At the HSE06@PBE level, LiGaAsCl in I2_12_12_1 (remark: doubtful: the step to a band edge, which was taken from another method's bands, may not hold here) shows a computed VBM–CBM gap of 1.88 eV.